DFT results

With r²SCAN, we obtain for CoPtSi2 (Pmc21) a density of states N(E) averaged over approximately EF ± 0.2 eV of 0.190 states/eV per atom.